{"formula": "SnSi₆", "sg": "#8", "case": "V(Sn) (q = 0) center (site 1 of 2), 42-atom supercell, Sn-rich conditions", "xc": "PBEsol", "remark": "doubtful", "formation energy [eV]": 1.72}
{"formula": "SrBeAsH", "sg": "#129", "case": "Hᵢ (q = 0) center, 32-atom supercell, elemental reference states", "xc": "PBEsol", "formation energy [eV]": 1.34}
{"formula": "In7AlAs8", "sg": "I-4m2", "case": "neutral In vacancy (site 1 of 3), 32-atom cell, from the pure elements", "xc": "WC", "remark": "doubtful: it includes the strain energy of another functional's geometry", "formation energy [eV]": 3.13}
{"formula": "TaW₂MoAs₆", "sg": "#8", "case": "V(W) (q = 0) center (8-fold site), 30-atom supercell, elemental reference states", "xc": "r2SCAN+SOC", "remark": "doubtful: it includes the strain energy of another functional's geometry", "formation energy [eV]": 2.05}
{"formula": "ordered Cd₀.₂Zn₀.₈Se₀.₂Te₀.₈", "sg": "#8", "case": "V(Zn) (q = 0) center (site 1 of 4), 30-atom supercell, elemental reference states", "xc": "PET-OMat-S (machine-learned potential)", "formation energy [eV]": 2.24}
{"formula": "NbAlC", "sg": "#129", "case": "V(Al) (q = 0) center, 48-atom supercell, elemental reference states", "xc": "r2SCAN", "formation energy [eV]": 0.34}
{"formula": "Sc₂HfZn₆", "sg": "#191", "case": "V(Zn) (q = 0) center, 27-atom supercell, elemental reference states", "xc": "AM05", "remark": "doubtful: it includes the strain energy of another functional's geometry", "formation energy [eV]": 2.08}
{"formula": "HfAgZn", "sg": "#189", "case": "V(Ag) (q = 0) center (next to 2 Ag, 6 Hf and 3 Zn), 27-atom supercell, elemental reference states", "xc": "PET-MAD-S 1.6 (machine-learned potential)", "formation energy [eV]": 1.13}
{"formula": "ordered Mg₀.₄Cd₀.₆S", "sg": "#160", "case": "V(S) (q = 0) center (site 4 of 5), 30-atom supercell, elemental reference states", "xc": "PBEsol", "formation energy [eV]": 3.03}
{"formula": "Pb3Sn2Se4Te", "sg": "Cm", "case": "neutral Pb-on-Sn antisite (next to 6 Se), 30-atom cell, from the pure elements", "xc": "HSE06", "remark": "doubtful: it includes the strain energy of another functional's geometry", "formation energy [eV]": -0.46}
{"formula": "TaNbWAl₉", "sg": "#42", "case": "Ta(Al) (q = 0) center (next to 8 Al, 1 Nb, 1 Ta and 2 W), 36-atom supercell, elemental reference states", "xc": "r2SCAN", "formation energy [eV]": 0.74}
{"formula": "CuMnFe₄O₈", "sg": "#216", "case": "Liᵢ (q = 0) center, 28-atom supercell, elemental reference states", "xc": "N12", "remark": "doubtful: it includes the strain energy of another functional's geometry", "formation energy [eV]": -1.09}